[HSE] Ti2YN3 (I4/mmm): theoretical band gap = 0.00 eV